Calculated properties

DFT (r2SCAN) run on Rh [Fm-3m], cleavage through a sheet of Ag on Rh sites in the (111) plane, 4.0 Ag per nm² or 1 per 4 primitive cells of the plane, neutral cell, cut between atomic planes 2.19 Å apart (remark: r2SCAN probably overstates the clean faces' magnetism) finished: maximum local magnetic moment at a rigid opening of 0.45 Å = 0.31 μ_B, maximum local magnetic moment at a rigid opening of 0.65 Å = 0.49 μ_B, maximum local magnetic moment at a rigid opening of 0.9 Å = 0.61 μ_B, maximum local magnetic moment at a rigid opening of 1.4 Å = 0.72 μ_B, maximum local magnetic moment at a rigid opening of 2.2 Å = 0.78 μ_B, maximum local magnetic moment at large rigid separation = 0.77 μ_B